At the PBEsol level, VLi6PO8 [Pm] shows an excess enthalpy over a mechanical mixture of Pmn21 Li3VO4 and Pmn21 Li3PO4 of 2.516 meV/atom.